Simulation summary

Calculations on NaBa3Si23 in #223 with r²SCAN yield an elastic constant (C11) of 158 GPa, an elastic constant (C12) of 47.2 GPa and an elastic constant (C44) of 50.0 GPa.
Calculations on SrRh2O4 in #59 with r²SCAN yield a formation energy of -1.6 eV/atom.
Calculations on Rb2Cu3PaCl12 in C2/m with r2SCAN+U+rVV10 yield a plasma frequency of 0.62 eV, a rms Fermi velocity of 2.45 ×10⁵ m/s, a resistivity times mean free path of 357 ×10⁻¹⁶ Ω m², a lowest plasma frequency of 0.04 eV, a highest plasma frequency of 1.07 eV and a resistivity times mean free path along best axis of 124 ×10⁻¹⁶ Ω m².
With r2SCAN+rVV10, we obtain for Zn3InSb3 in R-3 a plasma frequency of 3.52 eV, a rms Fermi velocity of 6.30 ×10⁵ m/s, a resistivity times mean free path of 26.3 ×10⁻¹⁶ Ω m², a lowest plasma frequency of 2.83 eV, a highest plasma frequency of 3.83 eV and a resistivity times mean free path along best axis of 22.8 ×10⁻¹⁶ Ω m².